orthorhombic Y<sub>2</sub>AuP in Cmcm, No. 63 / r2SCAN / magnetic moment 0.0 μB/atom
Li2GeTe3 in Cc / r2SCAN / magnetic moment 0.0 μB/atom
monoclinic MnGa<sub>6</sub> in P2<sub>1</sub>/m, No. 11 / r2SCAN / magnetic moment 0.0 μB/atom
rhombohedral ScAlCO in R-3m, No. 166 / r2SCAN / magnetic moment 0.0 μB/atom
tetragonal MnRh<sub>4</sub> in I4/m, No. 87 / r2SCAN / magnetic moment 0.0 μB/atom
tetragonal DyCoGa<sub>5</sub> in P4/mmm, No. 123 / r2SCAN (remark: 4f moments left out) / magnetic moment 0.0 μB/atom
orthorhombic LaRhGe in Pnma, No. 62 / r2SCAN / magnetic moment 0.0 μB/atom
orthorhombic SrZn<sub>2</sub> in Imma, No. 74 / r2SCAN / magnetic moment 0.0 μB/atom
low-pressure magnesium boron nitride / PBEsol / magnetic moment 0.0 μB/atom
rhombohedral CsSn<sub>2</sub>(AsO<sub>4</sub>)<sub>3</sub> in R-3c, No. 167 / r2SCAN / magnetic moment 0.0 μB/atom
Ga4SnSb2Te in I-4 / r²SCAN+rVV10 / magnetic moment 0.0 μB/atom
perovskite RbVF<sub>3</sub> / r²SCAN+U / magnetic moment 0.0 μB/atom